Computed values

crystal, symmetry, method, remark, result
Rh1 Ru2 Zr4, R-3m, DFT-r2SCAN, -, interband ε2 (0.5 eV) 27; interband ε2 (0.75 eV) 16; interband ε2 (1 eV) 20; interband ε2 (1.25 eV) 27; interband ε2 (1.5 eV) 27; interband ε2 (2 eV) 19
Au2 Mg3 Sc1, Pmc21, DFT-r2SCAN, "metallic, and in good metals electrons carry most of the heat", bulk over shear modulus 3.61; longitudinal sound speed 3.71 km/s; transverse sound speed 1.67 km/s; mean sound speed 1.88 km/s; Debye temperature 207 K; minimum lattice thermal conductivity 0.54 W/(m K)
Ca3Ni2Ge3, Cmcm, DFT-r2SCAN, -, unscreened plasma energy of free electrons 3.43 eV; least unscreened plasma energy over polarisations 2.54 eV; lowest plasmon 14.27 eV; plasmonic quality −ε1/ε2 at 633 nm 0.16; sunlight absorbed by an opaque piece 48 %; daylight through a 10 nm film 35 %
Rb9O2, P21/m, r2SCAN+rVV10, -, formation energy -0.6 eV/atom
Co2 La2 Zn1, C2/c, DFT-r2SCAN, -, largest spin moment within a sphere 1.01 μB; best other order less best altermagnet -17 meV per magnetic atom
C1 Cr2 P1 Zr1, Cmcm, DFT-r2SCAN, -, mean spins with what they induce (Cr) 1.13 μB
Au1 Nb1 Ta2, P4/mmm, DFT-r2SCAN, -, interband ε2 (0.5 eV) 93; interband ε2 (0.75 eV) 50; interband ε2 (1 eV) 36; interband ε2 (1.25 eV) 37; interband ε2 (1.5 eV) 30; interband ε2 (2 eV) 21
Al3 Ni2 Ti3, P-62m, DFT-r2SCAN, -, width of hyperbolic range 0.00 eV; mean interband ε2 from 800 to 2500 nm 46
Mg1 Ni2 Y3, P4/mmm, DFT-r2SCAN, -, unscreened plasma energy of free electrons 4.63 eV; least unscreened plasma energy over polarisations 4.39 eV; lowest plasmon 12.01 eV; plasmonic quality −ε1/ε2 at 633 nm 0.09; sunlight absorbed by an opaque piece 42 %; daylight through a 10 nm film 35 %
Mg11 Sr1, I41/amd, DFT-r2SCAN, -, colour CIELAB (L*) 94; colour CIELAB (a*) 0.00; colour CIELAB (b*) -1; colour CIELAB (C*) 1
Ba1 O8 Sr1 W2, I-4m2, DFT-r2SCAN, -, bulk over shear modulus 3.47; longitudinal sound speed 3.92 km/s; transverse sound speed 1.79 km/s; mean sound speed 2.02 km/s; Debye temperature 229 K; minimum lattice thermal conductivity 0.60 W/(m K)
triclinic CaGe2O5, -, DFT-HSE06, -, theoretical least direct gap 4.66 eV; theoretical band gap with spin-orbit coupling 4.63 eV